Calculated properties

1. gas-phase dissociative electron attachment e⁻ + SiMe2Cl2 → SiMeCl2 + CH3⁻: ωB97M-V//ωB97X-D3(BJ) (remark: not checked against measurements) thermochemical threshold at 0 K 4.01 eV
2. an isolated pair of neutral Sc and Kr atoms, lowest electronic state found, the interaction energy over the bare nuclei's repulsion: scalar-relativistic r2SCAN (remark: not checked against measurements) Coulomb screening function at an internuclear distance of 2 Å 0.000648, Coulomb screening function at an internuclear distance of 2.2 Å 0.000350, Coulomb screening function at an internuclear distance of 2.4 Å 0.000200, Coulomb screening function at an internuclear distance of 2.6 Å 0.000118, Coulomb screening function at an internuclear distance of 2.8 Å 7.51e-05, Coulomb screening function at an internuclear distance of 3 Å 5.02e-05
3. electron-induced breakup of a free Ir(OH) molecule into atomic iridium, the OH⁺ cation and 2 outgoing electrons: B2GP-PLYP-D3(BJ)//ωB97X-D3(BJ) (remark: not checked against measurements) thermochemical threshold at 0 K 16.24 eV
4. Ag [Fm-3m], Ta on Ag's site at the intrinsic stacking fault on (111): DFT-r2SCAN tantalum Bader net charge at the nearest site to the fault plane 1.19 e, d_NN(Ta), site closest to fault plane 2.886 Å, net atomic charge of Ta from Bader analysis, far from the fault 1.19 e, Ta nearest-neighbour distance far from the fault plane 2.887 Å, relaxation volume far from the fault 0.0 Å³
5. amorphous WO3 with 4.1 OH/nm² (model of the native oxide on W), reaction MoO2Cl2 → MoO2Cl* + Cl*, A = 1.46 nm² per cell: r2SCAN+rVV10 (remark: not checked against measurements; one patch of a glass that a learned potential made) reaction energy with the products still adsorbed, referenced to the separated reactants -0.58 eV
6. a-InGaZnO4 (cooling rate 270 K/ps), O atom (bonded to 1 In, 2 Ga and 1 Zn; 3.07 Å from the defect) at an O vacancy holding one H (charge +1; as H on metal; the missing O was bonded to 1 In, 1 Ga and 1 Zn; nearest metals Ga at 2.0 Å, In at 2.1 Å, Zn at 2.7 Å, In at 3.1 Å and Ga at 3.4 Å): DFT-r2SCAN (remark: such values missed their lab check; a learned potential made the glass) ¹⁷O quadrupolar coupling constant C_Q -2.15 MHz, quadrupole asymmetry parameter η 0.87
7. amorphous phase of In-Ga-Zn-O with 3:1:2 cation stoichiometry, O atom (of a hydroxyl; neighbours In at 2.17 Å (which has 5 O), In at 2.29 Å (5 O), In at 2.38 Å (5 O); H at 0.972 Å; 0.97 Å from the defect) at an O vacancy holding two H (charge +2; as one H on metal and a hydroxyl; the missing O was bonded to 4 In; nearest metals In at 2.0 Å, In at 2.2 Å, In at 2.3 Å, In at 2.5 Å and Ga at 3.5 Å): DFT-r2SCAN (remark: such values missed their lab check; a learned potential made the glass; includes a lasting rearrangement of the glass) ¹⁷O quadrupolar coupling constant C_Q -5.99 MHz, quadrupole asymmetry parameter η 0.36
8. one Sr atom on a free-standing 1H-MoS2 sheet with a MoS3 vacancy complex cut from the top side, three S neighbours of the missing Mo being absent, at its adsorption site for approach from above: r2SCAN+rVV10 (remark: this method missed its lab check) height above the mid-plane of the sheet 2.68 Å
9. first transition state in the aqueous cleavage of the Si-O bond of Si(C2H5)(OH)2-OSiH3 (a cluster model of a low-k film or a silane's monolayer) by HF with H3O⁺, 3 further explicit waters, etchant at 1 mol/L, its parts already together, associative path; at this point: Si-F forms and 3 H transfers: ωB97M-V/SMD//B3LYP-D4 Si-O Wiberg bond order (bond to the leaving group) 0.76, intrinsic atomic orbital partial charge on the central silicon atom 1.81 e, IAO partial charge of the leaving oxygen atom -1.00 e, Wiberg bond order (WBO) of the forming silicon–fluorine bond 0.17
10. alpha-quartz SiO2 [P3221], B on Si's site, net spin 2 μB at charge +1 and 1 μB at charge 0, in a metastable form at charge +1: HISS (remark: the same atoms are lower as another defect; this method missed its lab check) charge-state transition level (+1/0) referenced to the VBM 0.44 eV, charge-state transition level (+1/0) under the CBM 8.53 eV
11. freestanding (001)-oriented monoclinic HfO2 (P21/c) thin film with a thickness of 6 cation layers, 2×1 cell, bare, doped with 1 Al for Hf and 1 interstitial H per 53 Å² cell, dopants in the second cation layer: one-shot HSE06 on r2SCAN+rVV10 orbitals and geometries (remark: the same calculation in r2SCAN+rVV10 missed its lab check) Al segregation energy ΔE_seg (mid-film reference, negative when energetically preferred) -0.274 eV per Al
12. Si, Zn_Si, μ_tot(q = -1) = 1 μB, μ_tot(q = -2) = 0 μB: HISS (remark: this level is far from its measurements; such values missed their lab check) full width at half maximum of the emission band at 0 K for electron capture at charge -1 0.18 eV, luminescence band width at 0 K for capture of a hole by the defect with charge -2 0.15 eV
13. gaseous HNEt2, name: diethylamine: binary-encounter-Bethe (BEB) theory on Hartree-Fock orbitals with an ωB97M-V threshold (remark: not checked against measurements) total ionization cross section at an incident electron energy of 70 eV 13.3 Å², total ionization cross section at an incident electron energy of 100 eV 13.0 Å², total ionization cross section at an incident electron energy of 200 eV 10.4 Å², total ionization cross section at an incident electron energy of 500 eV 6.10 Å², total ionization cross section at an incident electron energy of 1000 eV 3.70 Å²
14. interstitial F in amorphous Ga-Zn oxide (Ga:Zn = 2:1), at a site where it rests at charge -1 as a fluoride ion, with F bonded to Zn at 1.98 Å, Ga at 2.21 Å, Ga at 2.24 Å, Fermi level at the conduction band minimum, against ½F2: DD-PBE0 (remark: a learned potential made the glass; not checked against measurements; one site in one model; includes a lasting rearrangement of the glass) defect formation energy E^f[X^q] for q = -1 -4.09 eV
15. the gas-phase reaction Al(MeCp)3 → Al(MeCp)2 + MeCp: a collision-limit estimate on PBE0-D3(BJ) (remark: not checked against measurements) log₁₀ of the upper-bound high-pressure-limit rate coefficient in s⁻¹ at 200 °C -7.5, log₁₀ of the upper-bound high-pressure-limit rate coefficient in s⁻¹ at 300 °C -2.5, log₁₀ of the upper-bound high-pressure-limit rate coefficient in s⁻¹ at 400 °C 1.0
16. the reaction CH3CHCH* → CH3CCH* + H* on Mo/Si-terminated tetragonal MoSi2(110): r2SCAN+rVV10//rev-vdW-DF2 (remark: the same calculation in rev-vdW-DF2 missed its lab check) forward activation barrier from the adsorbed reactant 0.20 eV
17. initially bare amorphous Al2O3 surface at an adsorbed HCl coverage of 5.4 nm⁻², surface area of 1.11 nm² per cell: r2SCAN+rVV10 (remark: a rebuilt layer, which a real surface needn't reach; one patch of a glass that a learned potential made) Q_Bader (mean, before modification) of surface O that ends up bonded to 1 added H -1.70 e, Q_Bader (mean, after modification) of surface O bonded to 1 added H -1.51 e, initial mean bond distance to back-bonded Al neighbors, intact bonds, for surface O that takes up 1 added H 1.710 Å, average backbond length to Al after the modification for surface O bound to 1 of the added H (intact backbonds only) 1.866 Å
18. gaseous InCl2(StBu): PBE0-D3(BJ) dipole moment of the molecule, μ 3.84 D, HOMO eigenvalue -7.55 eV, calculated energy difference between the LUMO and the HOMO 5.37 eV, zero-point vibrational correction 330.5 kJ/mol, standard molar entropy S°_m(298 K) 460 J/(mol K), harmonic wavenumber of the most intense infrared absorption 1183 cm⁻¹
19. isolated neutral Be–Zn diatomic system, most stable electronic state found, E = 0 for the dissociated atoms: scalar-relativistic MP2 (remark: not checked against measurements) interaction potential at an internuclear distance of 0.1 Å 8512.3 eV, interaction potential at an internuclear distance of 0.125 Å 5930.1 eV, interaction potential at an internuclear distance of 0.15 Å 4313.5 eV, interaction potential at an internuclear distance of 0.2 Å 2460.3 eV, interaction potential at an internuclear distance of 0.25 Å 1510.1 eV, interaction potential at an internuclear distance of 0.3 Å 987.7 eV
20. amorphous In-Ga oxide (In:Ga = 1:1), O atom (bonded to 2 In and 1 Ga; 2.37 Å from the defect) at interstitial H (charge -1; as H on metal; nearest metals Ga at 1.6 Å, In at 1.9 Å, Ga at 2.7 Å, In at 2.9 Å and Ga at 3.0 Å): DFT-r2SCAN (remark: not checked against measurements; a learned potential made the glass; usually not the lowest form at this charge; without the cell's charged background, about 0.2 eV higher per unit of positive charge; with the core hole its sign may differ) O 1s BE shift (initial state only) vs. mean O BE of the defect-free film -0.04 eV, initial-state O 1s core-level shift (CLS) from the same atom's binding energy in the pristine structure -0.18 eV
21. the aqueous cleavage of the Sn-O bond of Sn(OH)3-OGa(OH)2(H2O) (a cluster model of an oxide of In, Ga, Zn or Sn, such as IGZO or ITO) by H2O2 (keeping its O-O bond), 3 further explicit waters, etchant at 1 mol/L, a path on which the metal first binds the new group: ωB97M-V/C-PCM//B3LYP-D4 (remark: this method missed its lab check; includes the metal's uptake of water; the metal may hold too few waters; forms with a further bridge, which can be much lower, were left out) free-energy change from the separated reactants to the third intermediate at 25 °C (scissile bond intact, incoming non-water group coordinated to the metal) -23.0 kJ/mol, free energy of the Sn–O bond-breaking transition state TS4 relative to the isolated reactants at 25 °C -22.8 kJ/mol, ΔG_PC relative to isolated reactants (T = 25 °C) -16.8 kJ/mol
22. TiI4* + H* → TiI3* + HI* over the Al-terminated γ-TiAl (110) surface: rev-vdW-DF2 (remark: this method puts whole depositions too far uphill; an adsorbed state has a lower form, perhaps behind a barrier) reaction energy for separately adsorbed reactants and products 0.27 eV
23. the aqueous oxidation of the Ga-As bond of Ga(OH)2(H2O)-AsH2 (a cluster model of GaAs) by H2O2 with H3O⁺, 3 further explicit waters, etchant at 1 mol/L, its parts already together, multistep oxidation: ωB97M-V/C-PCM//B3LYP-D4 (remark: this method missed its lab check; includes the metal's uptake of water; the metal may hold too few waters) Gibbs free energy of association of the separated reactants into the reactant complex at 25 °C -45.6 kJ/mol, Gibbs energy of the first intermediate relative to the separated reactants (with the bond whole and no new group other than water on the metal after the oxidant has split, 25 °C) -250.7 kJ/mol, Gibbs energy of the second intermediate relative to the separated reactants (with the bond whole and no new group other than water on the metal after the oxidant has split, 25 °C) -291.0 kJ/mol, Gibbs energy ΔG of the Ga–As bond-breaking transition state TS3 at 25 °C referenced to infinitely separated reactants -274.3 kJ/mol, ΔG_PC relative to isolated reactants (T = 25 °C) -349.6 kJ/mol
24. GaAs, Li_i, each chemical potential set to the energy per atom of the pure element: DFT-HSE06 (remark: a lower state may be missing; not checked against measurements) ΔH_f (E_F = E_VBM + E_g/2) -0.36 eV, ground-state defect charge for E_F − E_V = E_g/2 1 e, formation energy at the VBM for charge state +1 -1.04 eV
25. interstitial F in amorphous In-Zn oxide (In:Zn = 1:3), at a site where it rests at charge -1 as a fluoride ion, with F bonded to Zn at 2.04 Å, Zn at 2.09 Å, Zn at 2.26 Å, Fermi level at the conduction band minimum, against ½F2: HSE06 (relaxed in HSE06) (remark: a learned potential made the glass; not checked against measurements; one site in one model) defect formation energy E^f[X^q] for q = -1 -3.03 eV
26. OH⁻-mediated Zr–O bond scission in the ZrO2 model cluster ZrF3-OZr(OH)3 in water, hydrolysis reaction, 3 additional explicit waters, etchant concentration 1 mol/L: LC-ωPBE-D3(BJ)/SMD//B3LYP-D4 (remark: this method missed its lab check; the change with temperature is unreliable; the metal has fewer neighbors than in many solids, so may react far more easily than its film; the metal may hold too few waters; ωB97M-V's barriers on metals are below measured ones; forms with a further bridge, which can be much lower, were left out) log10(k_Eyring/s⁻¹) per bond at 80 °C with 1 mol/L etchant 3.9
27. C [#227], perfect dislocation of 60° character, Burgers vector 1/2⟨110⟩, line along ⟨110⟩, glide plane (111), core structure: glide set, with a 5/7 ring and its core atoms paired along the line, dipole array with cores 12 Å apart: DFT-r2SCAN (remark: the same calculation in HSE06 missed its lab check) highest occupied electronic state referenced to the bulk valence band edge (bulk E_g = 4.38 eV) 0.05 eV, lowest unoccupied level relative to the bulk VBM (bulk band gap 4.38 eV) 3.38 eV
28. Cl_O in amorphous In-Ga-Zn-O (In:Ga:Zn = 1:2:1), O site with nearest neighbors before doping at 1.84 and 1.93 Å (Ga), 2.10 Å (In) and 2.30 Å (Zn), E_C − E_F = 0, energies referred to ½Cl2 and ½O2: DFT-r2SCAN (remark: a learned potential made the glass; not checked against measurements; one site in one model; includes a lasting rearrangement of the glass) defect formation energy E^f[X^q] for q = +1 1.98 eV
29. the gas-phase ion-pair formation e⁻ + AsOCl2 → AsOCl⁺ + Cl⁻ + e⁻: ωB97M-V//ωB97X-D3(BJ) (remark: not checked against measurements) thermochemical threshold at 0 K 8.33 eV
30. amorphous phase of In-Ga-Zn-O with 3:2:1 cation stoichiometry, O atom (bonded to 2 Ga and 1 Zn at 1.85 to 1.97 Å), pristine, quenched model 1: LAK on r2SCAN geometries (remark: such values missed their lab check; a learned potential made the glass) ¹⁷O quadrupolar coupling constant C_Q 3.47 MHz
31. OH-covered wurtzite CoO(0001) (5.7 bridging OH/nm²) as a model for the native oxide on Co, H2 adsorbed, A = 1.40 nm² per cell: optB88-vdW//r2SCAN+rVV10 (remark: not checked against measurements; this method nearly closes the oxide's gap) energy of molecular adsorption, with negative values meaning bound -0.08 eV
32. bilayer heterojunction with a HfSe2 top layer and a polar CuInP2Se6 bottom layer, √3×√3 on 1×1 cells, rotated by 30°, the polar layer strained to fit: r2SCAN+rVV10 (remark: not checked against measurements) biaxial strain in the CuInP2Se6 layer 1.2 %, magnitude of the electrostatic potential step across a lone CuInP2Se6 layer on this lattice 0.373 V, biaxial strain in the HfSe2 layer 0.00 %